First-principles data

Within r2SCAN, Sc solute at a Σ17 [001](410) symmetric tilt GB in fcc Cu (most stable solute configuration, Γ = 1/0.79 atoms/nm²) is found to have a smallest Sc-Cu spacing around the Sc solute of 2.71 Å, a QTAIM charge of the Sc solute of 1.63 e and a V_Vor(Sc solute) of 15.7 Å³.